Computed values

According to DFT-HSE06, the tantalum interstitial (Ta_{i}) in cubic GaAs (charge +1, spin 1, about C3v symmetry, nucleus: As with 4 Ga at 2.45 to 2.59 Å and 1 Ta at 2.89 Å, 2.89 Å from the atom with the most spin, mean of 3 alike) has a ⁷⁵As nuclear quadrupole coupling constant of 46.0 MHz, a η_EFG of 0.60, an atomic spin population (Voronoi partitioning) of 0.037 electrons, a s-orbital spin population in the atom's PAW sphere of -0.001 electrons, a p-projected spin magnetization within the atom's PAW sphere of 0.003 electrons and an integrated d spin density inside the atomic PAW sphere of 0.003 electrons.